First-principles data

Pd₁₃Tl₂ (Fmmm, no. 69); r2SCAN; volume per atom 15.9 Å^3/atom
Be₂AsN₃ (Cmc2₁, no. 36); r2SCAN; volume per atom 8.6 Å^3/atom
Li₇AgCo₈C₃₂O₃₂ (Cm, no. 8); r2SCAN; volume per atom 16.6 Å^3/atom
Ge3W2MoO12 (C2/m); r²SCAN+rVV10; volume per atom 10.1 Å^3/atom
TaReSi₄ (P6₄22, no. 181); r2SCAN; volume per atom 13.5 Å^3/atom
B3 BeSe; r²SCAN+rVV10; volume per atom 17.1 Å^3/atom
Ca₈Ga₁₂O₂₅(O₂) (R3m, no. 160); HSE06; volume per atom 15.7 Å^3/atom
Li₃B₁₃N₁₃ (Pm, no. 6); r²SCAN+rVV10; volume per atom 8.9 Å^3/atom
CoNiSi₂ (Pmn2₁, no. 31); r2SCAN; volume per atom 11.7 Å^3/atom
Y₄Cu₃₃ (P3̄m1, no. 164); r2SCAN; volume per atom 13.4 Å^3/atom
Cd₃Zn₄Al₄Se₁₂ (P1, no. 1); r2SCAN; volume per atom 25.2 Å^3/atom
CdZnP4 (P41); r2SCAN; volume per atom 21.4 Å^3/atom